Simulation summary

With r2SCAN, we obtain for Dy4IrAl (No. 216) an average formation energy E_f for a vacancy set of 1.56 eV. Calculations on Li3VO4 (trilithium vanadate) (No. 121) with r2SCAN yield an enthalpy of formation of -2.54 eV/atom. With r2SCAN+U, we obtain for Ba4Mn3Po(PO4)8 (No. 2) a V/N of 13.7 Å^3/atom. With r2SCAN+rVV10, we obtain for Ba3TeS2 (No. 164) an enthalpy of formation of -2.31 eV/atom. With r2SCAN, we obtain for BaTh(BO3)2 (R-3) a net magnetization of 0.00 Bohr magnetons per atom. Calculations on phenakite-type LiZnAsO4 with r2SCAN yield an enthalpy of formation of -1.77 eV/atom. Calculations on FeSc15O24 (R-3) with r2SCAN yield a shear modulus of 85 GPa and a Young's modulus of 222 GPa. With BEEF-vdW, on RPBE's structures, we obtain for the (11-21) surface of SmIrIn (P-62m) an energy of adsorption E_ad of carbon at the BEEF-vdW level of 2.44 eV.